Simulation summary

* FeCo2AlC in P4/mmm: r2SCAN+SOC net magnetization 0.8 μ_B/atom
* ordered VSe0.25S1.75 in R3m: rVV10 net magnetization 0.2 μ_B/atom